Calculated properties

With PBEsol, we obtain for Ba3PtPd4Au4 (P2) a V/N of 20.8 Å^3/atom.
Calculations on α-Sn (Fd-3m) with HSE06 yield a density of states within about 0.4 eV of the Fermi energy of 0.034 states/eV per atom.
Calculations on monoclinic Ni3Pt4Ta2 (No. 12) with PBEsol yield a formation enthalpy of -0.57 eV per atom.
Calculations on monoclinic ordered Mg0.5Cd0.5S0.5Te0.25Se0.25 (No. 6) with PBEsol yield a formation enthalpy of -0.86 eV per atom.